Calculated properties

We ran r²SCAN on monoclinic Pt5Ge [C2/m] and found that its electric field gradient (EFG) V_zz at germanium nuclei is -3.06 ×10²¹ V/m², its asymmetry parameter η of the Ge EFG tensor is 0.43, its size of the Ge NMR quadrupolar coupling C_Q is 14.5 MHz and its highest-frequency Ge NQR line is 2.38 MHz.